DFT results

PET-OMAD-S (machine-learned potential) gives Ta substituting for Nb (site 3 of 5) in Nb14VSn (P4/mmm) (1 in 28) a substitutional energy of 0.07 eV.

DFT (r2SCAN) predicts that a ruthenium dopant on an iridium site in tetragonal cesium iridium oxide Cs₃IrO₄ (#139) (1 in 4) has a total spin magnetic moment of the cell of 7 μB and a largest single-site spin moment (m_max) of 0.787 μB.

PET-OMat-S (machine-learned potential) predicts that EuIrSn2 (Cmcm) has a formation energy of -0.63 eV/atom.

r²SCAN+D3(BJ) predicts that triclinic V₄O₉N (#1) (middle pair) has a computed widest band gap in the vicinity of the Fermi level of 1.114 eV and a computed occupied-unoccupied gap of 0.804 eV.